ZnAl₂VO₆ (C2/c, no. 15) by r2SCAN+U → density 4.07 g/cm³
Sr₂Ni₂Cu (R3̄m, no. 166) by r2SCAN+rVV10 (remark: elastically unstable) → density 4.59 g/cm³